Compound & Symmetry & Method & Result \\
\hline
Ba3 Hf4 O12 Sr1 & No. 139 & r2SCAN & bulk modulus B_0 164 GPa \\
Mg3 Nb2 O8 & No. 14 & r2SCAN & computed energy gap 5.2 eV \\
Hf1 N2 Zr1 & No. 123 & r2SCAN & bulk modulus B_0 273 GPa \\
O3 S1 & No. 14 & r2SCAN+rVV10 & bulk modulus B_0 17 GPa \\